Al4TeSe2S, isolated sheet, under an in-plane biaxial strain of +1.5%; PBE+D3(BJ) (remark: doubtful); valence band maximum below the vacuum level 5.70 eV
molybdenum rhenium selenide Mo3ReSe8 (Pmm2, no. 25), same cell size and shape as Mo3ReS8; rev-vdW-DF2; density of states within about 0.4 eV of the Fermi energy 0.245 states/eV per atom
lanthanum yttrium lutetium oxide La2YLuO6 (Pm, no. 6), +1.5% [100] uniaxial strain; DFT-PBE; conduction-band effective mass 1.45 mₑ
chromium molybdenum oxide Cr2MoO9 (Cmmm, no. 65), pressure: 5 GPa; DFT-PBE (remark: doubtful); cell volume per atom 13.3 Å³/atom
alpha-CdSO4, (001)-plane biaxial strain: +3%, cell clamped out of plane; PBE0@PBE; theoretical E_g^dir 5.498 eV
intermetallic MnFePtNi9 (Amm2, no. 38); DFT-PBE; total magnetic moment per atom 1.00 μ_B/atom
palladium silicide Pd3Si2 (P-6m2, no. 187); LAK (remark: doubtful: it relaxed to a cell whose proportions differ from the given one's by over 8%); cell volume per atom 16.3 Å³/atom
intermetallic RuAg (Cmmm, no. 65), pressure: 6 GPa; DFT-PBE; theoretical E_g 0.00 eV
zirconium sulfide ZrS3 (P2_1/m, no. 11), (001)-plane biaxial strain: +2%; rVV10; strain-induced change in total energy 6.970 meV/atom; avg. in-plane stress (+ = tension) 2.530 GPa
BaSiCO (P3m1); DFT (LDA); formation energy per atom 0.00 eV atom⁻¹
indium gallium aluminum antimonide InGaAlSb3 (P3m1, no. 156); SevenNet-0 (machine-learned potential); VRH shear modulus G 14.00 GPa; E_VRH 37.73 GPa; C11 59.65 GPa; C12 32.21 GPa; C13 30.77 GPa; C33 64.58 GPa
HfZrO4 (I41/a); DFT-PBEsol; theoretical E_g 4.26 eV